{"formula": "Ti2SnS3Se3", "sg": "P3m1", "xc": "LDA", "D(E) averaged from about 0.2 eV below to about 0.2 eV above EF [states/eV per atom]": 0.210}
{"formula": "K3F2Br", "sg": "Immm", "xc": "SG4", "average electron effective mass [m₀]": 0.47}
{"formula": "tin oxide SnO2", "sg": "I4/m", "case": "at the lattice parameters of PbO2", "xc": "HSE", "lowest q = 0 optical phonon frequency ν_opt (minus sign if imaginary) [cm⁻¹]": 78.55}
{"formula": "ZrS3", "sg": "P21/m", "xc": "r²SCAN+rVV10", "atomic volume [Å³/atom]": 20.9}
{"formula": "ordered SnS0.4Se0.4Te0.2", "sg": "R3m", "xc": "PET-OMat-S (machine-learned potential)", "remark": "without LO-TO splitting", "highest-frequency Γ mode without LO–TO splitting [cm⁻¹]": 210}
{"formula": "RbBe3ZnPAs2", "sg": "Pmm2", "xc": "PBEsol+D3(BJ)+U", "average electron effective mass [m₀]": 0.23}
{"formula": "Ga6P3As2Sb", "sg": "Pmm2", "xc": "HSEsol", "atomic volume [Å³/atom]": 21.9}
{"formula": "Sr2CuAg intermetallic", "sg": "P4/mmm", "xc": "PET-OMAD-S (machine-learned potential)", "E_f [eV atom⁻¹]": -0.06}
{"formula": "Ti3Mn2Fe intermetallic", "sg": "P4/mmm", "case": "(001) biaxial strain, ε = -1.5%", "xc": "PBEsol+SOC", "remark": "doubtful", "D(E) averaged from about 0.2 eV below to about 0.2 eV above EF [states/eV per atom]": 0.871, "largest single-site spin moment (m_max) [μ_B]": 0.412, "max. abs. orbital moment on a single atom [μ_B]": 0.010}
{"formula": "Sc2Se3", "sg": "Immm", "case": "+1% uniaxial strain along [010], other dimensions held", "measured": "unstrained Sc2Se3 (Fddd): band gap = 2.13 eV", "xc": "GGA-PBEsol", "calculated min. direct gap [eV]": 1.154}
{"formula": "ordered In0.75Al0.25P0.25As0.75", "sg": "R3m", "case": "under uniaxial strain of +3% in the [1-100] direction", "xc": "r²SCAN", "atomic volume [Å³/atom]": 26.7}
{"formula": "AgCu6In intermetallic", "sg": "P-6m2", "xc": "GGA-PBEsol", "atomic volume [Å³/atom]": 13.2}